Calculated properties

Sn4S2TeSe (Pm, No. 6) was studied in LDA, where its E_form equals -0.38 eV per atom. Cd6ZnS7 (I-4m2) was studied in MACE-MPA-0 (machine-learned potential), where its E_form equals -0.66 eV per atom.